Calculated properties

Si on Hf's site near the interface of monoclinic HfO2(001) on amorphous SiO2, site bonded to 7 O atoms, 1.3 Å on the monoclinic HfO₂ side of interface 1 / r2SCAN (remark: one site in one model; shallow levels aren't counted) / favored charge state at EF = EV of monoclinic HfO₂: 2 e / stable charge state for a Fermi level at the conduction band bottom of monoclinic HfO₂: -2 e